Calculated properties

AgAuSn8 (C222) by r²SCAN => V/N 26 Å³/atom
CdSnO2 (P4/nmm) by MACE-MPA-0 (machine-learned potential) (remark: doubtful: it includes the strain energy of another functional's geometry) => formation energy from the elements -1.1 eV atom⁻¹
2H-molybdenum ditelluride (P6_3/mmc), +1.5% uniaxial strain along [11-20] by GW (G0W0 from PBEsol) => calculated band gap 1.0 eV; vs expt.: unstrained MoTe2 (P63/mmc): band gap 1.0 eV (indirect, bulk)
CoAg3 (Pmm2) by PET-OMat-S (machine-learned potential) => incompressibility 101 GPa